{"formula": "hexagonal AuMgSn", "sg": "#186", "xc": "r2SCAN", "bulk modulus [GPa]": 65}
{"formula": "InBP2", "sg": "P-4m2", "xc": "PBEsol", "bulk modulus [GPa]": 101}